With HSE, we obtain for GaBN2 in No. 156 a calculated smallest direct gap of 4.785 eV and a harmonic mean of the directional hole effective masses of 0.691 m0. With r2SCAN+D4, we obtain for C10H6Cl2N2O4 in P-1 a calculated smallest direct gap of 1.584 eV. With HSE, we obtain for Ga3AlPAs3 in Pmm2 (+1.5% uniaxial strain along [100]) a calculated smallest direct gap of 1.885 eV, a strain energy of 1.820 meV/atom and a uniaxial stress (+ tensile, − compressive) of 1.896 GPa. Calculations on CuLiK4AsSb in No. 8 with LC-ωPBE yield a calculated smallest direct gap of 6.300 eV. With HSE, we obtain for Pb2MgSn2S5 in R-3m a calculated smallest direct gap of 0.615 eV. With HSE06+D3, we obtain for carbon ditelluride in No. 60 (at 0.5 GPa) a calculated smallest direct gap of 1.353 eV. With r2SCAN+D3(BJ), we obtain for carbon disulfide in No. 136 (+2.25% biaxial strain in the (001) plane, other dimensions held) a calculated smallest direct gap of 3.274 eV. Calculations on H4GeNCl3 in No. 146 with HSE06+D3 yield a calculated smallest direct gap of 3.711 eV and a median optical excitation energy of 9.161 eV.